{"compound": "Rh2 Ta1", "space_group": "Cmmm", "system": "+1.6% biaxial strain in the (001) plane", "method": "r2SCAN-L", "volume [Å³ per atom]": 15.4}
{"compound": "Ca3YPt4Cd2", "space_group": "C2", "method": "HSE06", "density of states within about 0.4 eV of the Fermi level [states/eV per atom]": 0.353, "energy of mixing from Ca2Pt2Cd and Y2Pt2Cd in the Immm structure [meV/atom]": 0.018}
{"compound": "B4 Ca2 Co4 N1 O1", "space_group": "Cmmm", "system": "+2.4% uniaxial strain along [100], other dimensions held", "method": "PBEsol", "remark": "without LO-TO splitting", "highest zone-center phonon frequency [cm⁻¹]": 1183}
{"compound": "As1 Au1 Te4", "space_group": "C2/m", "system": "at 3 GPa", "method": "PET-OMat-S (machine-learned potential)", "volume [Å³ per atom]": 26.1}
{"compound": "Cl6 Mg1 Sn1", "space_group": "R-3", "method": "r2SCAN", "calculated band gap [eV]": 2.86}
{"compound": "Ge1 Pb2 Sn1", "space_group": "R-3m", "method": "r2SCAN", "remark": "without LO-TO splitting", "highest zone-center phonon frequency [cm⁻¹]": 228}
{"compound": "Fe1 Ge2 Ir1 Sr1", "space_group": "I-4m2", "method": "PBEsol", "density of states within about 0.4 eV of the Fermi level [states/eV per atom]": 0.687, "spin polarisation near the Fermi level [%]": -29.17, "highest zone-centre vibration of the computed cell [cm⁻¹]": 278.9, "largest spin moment on one atom [μB]": 0.528}
{"compound": "AuCuAg", "space_group": "P3m1", "method": "r2SCAN", "formation energy [eV per atom]": 0.04}